We ran DFT (r2SCAN) on SnPd7Te8 (P3m1) (near configuration) (remark: doubtful) and found that its interaction energy of the pair (negative for attraction) is -0.219 eV.
We ran MACE-MPA-0 (machine-learned potential) on BaSr5TiO8 (P4/mmm) (intermediate defect pair) and found that its interaction energy of the pair (negative for attraction) is -0.009 eV.
We ran DFT (r2SCAN) on Cd5CuZnSTe6 (P1) (well-separated dopants) and found that its interaction energy of the pair (negative for attraction) is -0.155 eV.
When Ga6Al9As2P10Sb3 (P1) (well-separated dopants) is calculated with DFT (LDA) (remark: doubtful: it includes the strain energy of another functional's geometry), the interaction energy of the pair (negative for attraction) is 0.019 eV.
When Pd2Au16In9 (Cm) (well-separated dopants) is calculated with r2SCAN+SOC (remark: doubtful: it includes the strain energy of another functional's geometry), the interaction energy of the pair (negative for attraction) is -0.033 eV.
We ran hybrid DFT (HSE06) on Sr6Ga9Al13Zn2 (C2) (intermediate defect pair) (remark: doubtful: it includes the strain energy of another functional's geometry) and found that its interaction energy of the pair (negative for attraction) is 0.080 eV.
When Ge23Se (P1) (near configuration) is calculated with rev-vdW-DF2 (remark: doubtful: it includes the strain energy of another functional's geometry), the interaction energy of the pair (negative for attraction) is -0.536 eV.
When Ca9Mg9Pd16Au2Si18 (C2/m) (well-separated dopants) is calculated with DFT (r2SCAN) (remark: doubtful), the interaction energy of the pair (negative for attraction) is -0.002 eV.
When Cr16Si2Al9 (C2/m) (close pair) is calculated with hybrid DFT (HSE06) (remark: doubtful: it includes the strain energy of another functional's geometry), the interaction energy of the pair (negative for attraction) is 0.133 eV.
When Mg12CSe11 (R3) (far pair) is calculated with DFT (r2SCAN) (remark: doubtful: the cells may be in different spin or electronic states, so their differences needn't come from the stated change), the interaction energy of the pair (negative for attraction) is -0.205 eV.
When Hf8Zr2C7N (P1) (near configuration) is calculated with DFT (r2SCAN) (remark: doubtful), the interaction energy of the pair (negative for attraction) is 0.054 eV.
We ran HSEsol on SrMo6PS7 (R-3) (well-separated dopants) (remark: doubtful: it includes the strain energy of another functional's geometry) and found that its interaction energy of the pair (negative for attraction) is -0.078 eV.